Calculated properties

crystal	case	functional	remark	result
an isolated pair of neutral Be and Tc atoms	lowest electronic state found, positive if the Tc end is positive	scalar-relativistic r2SCAN	-	dipole moment (0.35 Å apart) 1.76 D; dipole moment (0.4 Å apart) 2.01 D; dipole moment (0.45 Å apart) 2.31 D; dipole moment (0.5 Å apart) 2.61 D; dipole moment (0.6 Å apart) 3.09 D; dipole moment (0.7 Å apart) 3.33 D
180° ferroelectric domain wall lying in the (11-20) plane of wurtzite CdS	IDB with armchair geometry	HSE06 on r2SCAN+rVV10 geometries	not checked against measurements	wall energy 109.6 mJ/m²; barrier for the whole wall to move one step 95.2 mJ/m²
amorphous Si3N4, surface groups: 4.3 NH2/nm² + 4.3 NH/nm²	tricarbonyl(trimethylenemethane)ruthenium adsorbed on a full inhibitor layer of hexafluoroacetylacetone (enol) (bound by Hhfac + NH2* → C5HO2F6* + NH3; 1.7 per nm²), less one molecule per cell,, cell footprint 1.16 nm², gas pressure set to 10 Pa	transition-state theory on HSE06-D3(BJ)//r2SCAN+rVV10	not checked against measurements; one patch of a glass that a learned potential made; the slab has a lower form; with estimated vibrations	log10 of the equilibrium fractional coverage by the intact molecule, ignoring reactions (250 °C) -6.6
bare rutile SnO2(110)	ordered monolayer of the thiol C12H26S (R-SH → RS* + H*, R = dodecyl, H* on a surface anion)	BEEF-vdW on rev-vdW-DF2 geometries	this kind of calculation missed its lab check; sensitive to the slab's thickness; at one density or more, the slab's gap closes, so charge may pass between its sides	packing density with the lowest energy per molecule (out of 2.33, 3.11 and 4.66) 2.33 molecules/nm²
gas-phase reaction Al(N(CH3)2)2(Me-amd) → Al(N(CH3)2)2 + Me-amd	Me-amd: N,N'-dimethylacetamidinate	ωB97M-V//PBE0-D3(BJ)	not checked against measurements	reaction enthalpy at 298 K 499.3 kJ/mol
the gas-phase ion-pair formation e⁻ + SiClBr → SiCl⁺ + Br⁻ + e⁻	-	B2GP-PLYP-D3(BJ)//ωB97X-D3(BJ)	not checked against measurements	thermochemical threshold energy at 0 K 7.74 eV
amorphous Al2O3 with 7.2 OH per nm²	reaction O-H* + HfCp2Cl2 → O-Hf(C5H5)2Cl* + HCl (HfCp2Cl2 = dichlorobis(cyclopentadienyl)hafnium), 1.11 nm² cell, gas at 10 Pa	transition-state theory on HSE06-D3(BJ)//r2SCAN+rVV10	not checked against measurements; one patch of a glass that a learned potential made; the slab has a lower form; with estimated vibrations	Arrhenius activation energy of desorption of the gaseous product (250 °C) 0.23 eV; log10 of the rate constant of desorption of the gaseous product in s⁻¹ (250 °C) 12.4
supported Ir_5 cluster on a single layer of MoS2	most stable configuration found, no reaction with the surface	r2SCAN+rVV10	this method missed its lab check; rests on an intact structure that is metastable against reacting with the surface	energy to split into adsorbed clusters of 3 and 2 atoms 3.39 eV
the gas-phase dissociative ionization e⁻ + RhBr4 → RhBr3 + Br⁺ + 2 e⁻	-	PBE0-D3(BJ)//ωB97X-D3(BJ)	not checked against measurements; a ground state's spin is unsure	thermochemical threshold energy at 0 K 13.54 eV
isolated system of one neutral chromium atom and one neutral manganese atom	zero of energy at infinitely separated atoms, lowest electronic state obtained	scalar-relativistic ωB97M-V	not checked against measurements	interaction energy (1.1 Å apart) 28.97 eV; interaction energy (1.2 Å apart) 15.99 eV; interaction energy (1.3 Å apart) 9.087 eV; interaction energy (1.4 Å apart) 5.677 eV; interaction energy (1.5 Å apart) 3.977 eV; interaction energy (1.6 Å apart) 3.100 eV
amorphous HfO2 with 6.7×10¹⁴ OH/cm²	reaction O-[C4H12NSi]* + HfCpCl3 → O-Hf(C5H5)Cl2* + [C4H12NSi]Cl (HfCpCl3 = trichloro(cyclopentadienyl)hafnium) at a full inhibitor layer of bis(dimethylamino)dimethylsilane (bound by SiMe2(NMe2)2 + H* → SiC4H12N* + C2H7N; 1.7 per nm²), surface cell area 1.19 nm²	r2SCAN+rVV10	an unconfirmed saddle; one patch of a glass that a learned potential made	Bader charge of the reacting O atom at the transition state -1.37 e; Bader charge of the reacting Si atom at the transition state 2.95 e; Bader charge of the reacting Hf atom at the transition state 2.41 e; Bader charge of the reacting Cl atom at the transition state -0.73 e
a-C:H (36 at.% H, C96H54)	one NO molecule, most stable site in a single supercell, center 2.57 Å from the nearest unperturbed host atom, shortest guest–host distance d(O–H) = 2.45 Å	PBE0-D3(BJ) on r2SCAN+rVV10 geometries	not checked against measurements; the glass is a bond-switching model; the search can miss sites where the gas takes an electron or reacts	solution energy (from the free gas, negative if bound) -0.28 eV